compound & system & method & remark & result \\
\hline
beta-gallium oxide & Zn–Sn defect pair (ZnGa–SnGa), charge 0, on the Ga site with 6 O at 1.94 to 2.07 Å, atom: O with 1 Ga at 1.83 Å, 1 Sn at 1.99 Å and 1 Zn at 2.06 Å, 2.0 Å from the defect & DFT (r2SCAN) & - & Bader charge of O (ground state) -1.29 e; change in the Bader charge of O (from the perfect crystal) 0.01 e \\
interstitial O near the interface of SiO2 on Si0.75Ge0.25(110) strained to Si & 1.8 Å into the Si0.75Ge0.25 from interface 1, bonded to 2 Si at charge 0, bonded to 2 Si at charge -2 & TASK & one site in one model; one charge is only metastable; the same calculation in HSE06 missed its lab check & transition level above valence band of Si0.75Ge0.25 (0/-1) 2.48 eV; transition level above valence band of Si0.75Ge0.25 (0/-2) 1.83 eV; transition level above valence band of Si0.75Ge0.25 (-1/-2) 1.19 eV \\
amorphous SiO2 with 4.1 OH per nm² & band of the symmetric C-H stretch of CH2 bonded to C and N (2 modes per cell) at the reacting site before the step O-H* + (O)2Hf(NEtMe)2* → (O)3Hf(NEtMe)* + HNEtMe (earlier: Hf(NEtMe)4 binds at O-H and loses NEtMe as HNEtMe, then the grafted group loses NEtMe as HNEtMe to another O-H), 1.5 nm² cell & rev-vdW-DF2 & not checked against measurements; one small patch, and a learned potential made the glass & infrared intensity (per cell, field normal to the surface) 53 km/mol \\
hexagonal wurtzite Ga$_{0.67}$Sc$_{0.33}$N(0001) slab between the Ta-terminated (111) surfaces of two TaC electrodes shorted together & thickness = 8 cation planes, lower-concentration cation in ordered zigzag chains, misfit strain applied to the rock-salt TaC electrodes, abrupt interfaces and a single domain assumed & PBEsol on r2SCAN+rVV10 geometries & not checked against measurements; a band edge may be pinned at the Fermi level & out-of-plane electric field in the film (negative if it opposes the polarization) -4.2 MV/cm \\